When InPd4Sb3 [Imm2] is calculated with r2SCAN, the N(E) within ~0.4 eV of E_F is 0.417 states/eV per atom, the Hill-averaged shear modulus G_H is 32.60 GPa, the VRH-averaged elastic modulus E is 89.40 GPa, the Poisson's ratio (Voigt–Reuss–Hill average) is 0.371, the longitudinal wave velocity of the polycrystalline aggregate is 4.152 km s⁻¹ and the transverse sound velocity v_t of the polycrystalline aggregate is 1.879 km s⁻¹.
We ran MS0 on a neutral O interstitial in V6Ge2P [P31m] (27-atom cell) and found that its N(E) within ~0.4 eV of E_F is 0.700 states/eV per atom.